| formula | space group | case | theory | remark | result |
|---|---|---|---|---|---|
| reaction Ru(chd)(CO)3(g) + O3(g) → Ru(s) + C6H6(g) + 3 CO2(g) + H2(g) | - | chd: 1,3-cyclohexadiene | CCSD(T) with measured sublimation enthalpies | - | ΔH(298 K) of reaction -8.62 eV |
| titanium diboride | P6/mmm | Rh diffusing interstitially | r2SCAN | - | Q_Bader(Rh), lowest-energy state -1.23 e; magnetic moment of Rh in the lowest-energy state 0 μ_B; relaxation volume in the lowest-energy state 24.5 Å^3; shortest Rh-B distance in the lowest-energy state 1.95 Å; shortest Rh-Ti distance in the lowest-energy state 2.46 Å |
| reaction TaF₅* + Si* → TaF₄* + SiF* on Si-terminated TaSi₂(101̄2) precovered with 11.8 Si per nm² | - | surface cell area 1.53 nm² | rev-vdW-DF2 | this method missed its lab check on clean surfaces' barriers; the surface itself rearranges; the barrier may be too low, as DFT didn't follow the whole path; DFT didn't follow the whole path | activation energy relative to the separately adsorbed reactants 0.93 eV |
| H interstitial at the (112̄1) twin boundary in WC-type TaN | - | one impurity atom per 0.66 nm² | RPBE | not checked against measurements | ground-state-site segregation energy from an interstitial site in bulk TaN (negative if energetically favourable) -0.18 eV |
| polar orthorhombic (Pca21) Hf₀.₅Zr₀.₅O₂ with Mg on 6.25% of the cation sites and compensating vacancies on 3.12% of the O sites | - | (001) film, 0% biaxial strain, Hf₁₅Zr₁₅Mg₂O₆₂ SQS cell, homogeneous polarization switching via Pbcm with O crossing the cation planes | HSE06 on r2SCAN+rVV10 geometries | - | calculated bandgap energy (at the transition state) 4.90 eV |
| a-GaZnO (Ga:Zn = 1:1) | - | Ga atom (bonded to 4 O; 3.14 Å from the defect) at interstitial H (charge -1; as H on metal; nearest metals Zn at 1.7 Å, Zn at 1.7 Å, Ga at 3.1 Å, Ga at 3.2 Å and Ga at 3.4 Å) | HSE06 on r2SCAN geometries | such values missed their lab check; a learned potential made the glass; usually not the lowest form at this charge | C_Q(⁷¹Ga) 19.7 MHz |
| reaction Ir(CH2CHCHCH2)(Cp)* → Ir(Cp)* + CH2CHCHCH2* on Ir(211) precovered with 7.7 O per nm² | - | surface cell area 1.82 nm² | harmonic transition-state theory on RPBE//rev-vdW-DF2 | may be too fast, as any rise to the separated fragments isn't counted; the reactant is unbound in this method, so this means little | log10 of the forward rate constant in s⁻¹ at 200 °C 3.3; log10 of the forward rate constant in s⁻¹ at 300 °C 5.0; log10 of the forward rate constant in s⁻¹ at 400 °C 6.1 |
| reaction Al(EtCp)* → Al* + (EtCp)* on Al-terminated NiAl(100) | - | - | r2SCAN+rVV10//rev-vdW-DF2 | this method puts whole depositions too far uphill; an adsorbate's ring lies on the surface, and has nearly left its metal | reaction energy at infinite separation of the adsorbed species -1.24 eV |
| HfZrO4 | Pc | Mg on Hf's site next to a vacancy of O, polar orthorhombic phase, Hf and Zr in alternate (001) planes, charge +1, spin 1/2, on the O site with 2 Hf and 1 Zr at a mean 2.11 Å, about C1 symmetry, nucleus: Hf with 7 O at 2.03 to 2.28 Å, 3.16 Å from the atom with the most spin | DD-PBE0 on HSE06 geometries | this charge is never the stable one | integrated spin magnetization in the atom's Voronoi volume -0.004 electrons |
| reaction Sc(Me-amd)Cp2* → Sc(Me-amd)(Cp)* + (Cp)* on Al/Sc-terminated Al3Sc(111) precovered with 3.4 C2H5 per nm² | - | 2.03 nm² cell, Me-amd: N,N'-dimethylacetamidinate | rev-vdW-DF2 | this method missed its lab check on clean surfaces' barriers | activation barrier relative to the adsorbed reactant 1.08 eV |
| La,H-codoped polar orthorhombic Hf₀.₅Zr₀.₅O₂ (Pca2₁) with La on 3.12% of cation sites and H on 1.56% of anion sites | - | stress-free, one SQS (Zr₁₆Hf₁₅LaO₆₃H), homogeneous switching, polar layers become spacers and spacers become polar | PBEsol | not checked against measurements | energy difference between the reversed and initial states at fixed dopant positions 13.7 meV per formula unit; switched charge density along c divided by two (Ps) 52.3 μC/cm2 |
| vanadium aluminium carbide | P6₃/mmc | Ca diffusion via vacancies, on the Al sublattice, in a pair with one Al vacancy | PBEsol on r2SCAN geometries | not checked against measurements | impurity–vacancy binding energy (positive if attractive) 0.13 eV |